DFT results

bixbyite yttrium sesquioxide, substitutional Au impurity at the Y site, Wyckoff 24d, CN = 6 (O), d_avg = 2.28 Å by DD-RSH-CAM (remark: this charge state isn't settled) → dNN(Au–O) at q = -4 2.47 Å, displacement of Au from the lattice site in charge state -4 1.34 Å